First-principles data

[r2SCAN+rVV10] P63/mcm Hf5Ge3(10-10) on R3m MoS2(0001): minimum atom–atom distance between film and substrate = 2.49 angstrom, interface dipole = -1.12 eV